{"formula": "Mn4B", "sg": "Pm-3m", "xc": "r²SCAN", "rigidity modulus [GPa]": 78, "E [GPa]": 183}
{"formula": "TcNiBi2O6", "sg": "R3", "xc": "r2SCAN+rVV10", "rigidity modulus [GPa]": 53, "E [GPa]": 141}
{"formula": "GaCo8Mn8Ti15", "sg": "R3m", "xc": "r²SCAN", "rigidity modulus [GPa]": 90, "E [GPa]": 231}
{"formula": "CoFeB", "sg": "Fmmm", "xc": "PBEsol", "rigidity modulus [GPa]": 138, "E [GPa]": 357}
{"formula": "ZnCo3O4", "sg": "I-42m", "xc": "r2SCAN+U", "rigidity modulus [GPa]": 38, "E [GPa]": 104}
{"formula": "Pr5As2O10Cl", "sg": "C2/m", "xc": "r2SCAN+rVV10", "rigidity modulus [GPa]": 41, "E [GPa]": 107}
{"formula": "GaNi6Co", "sg": "P4/mmm", "xc": "r²SCAN", "rigidity modulus [GPa]": 95, "E [GPa]": 249}
{"formula": "ScSnO2", "sg": "R-3m", "xc": "r²SCAN", "rigidity modulus [GPa]": 58, "E [GPa]": 151}
{"formula": "Mn3Ta2Ge", "sg": "P6_3/mmc", "xc": "r²SCAN", "rigidity modulus [GPa]": 118, "E [GPa]": 290}
{"formula": "Ca2C3", "sg": "C2/m", "xc": "r2SCAN+rVV10", "rigidity modulus [GPa]": 46, "E [GPa]": 117}
{"formula": "Rh4Fe3Sc", "sg": "Im-3m", "xc": "r²SCAN", "rigidity modulus [GPa]": 76, "E [GPa]": 202}
{"formula": "stishovite (SiO2)", "xc": "r2SCAN+rVV10", "rigidity modulus [GPa]": 228, "E [GPa]": 552, "measured": "shear modulus 220 GPa (stishovite), Young's modulus 536.2 GPa (stishovite)"}